Computed values

HSE06 predicts that substitutional vanadium on the Si site adjacent to a missing C atom in 4H-SiC (4H polytype, charge 0, spin 1/2, on the hexagonal site of C and the hexagonal site of Si, about Cs symmetry, nucleus: Si with 3 C at 1.86 to 1.90 Å, 2.79 Å from the atom with the most spin, mean of 2 alike) (remark: the isotropic part lacks core polarization) has a ²⁹Si Fermi contact term of 33.9 MHz and an axial component b of the ²⁹Si hyperfine tensor (A∥ = a + 2b) of -1.74 MHz.